Calculated properties

With r2SCAN, we obtain for BaYTe2F (space group P4/mmm) a formation energy from the elements of -2.56 eV/atom.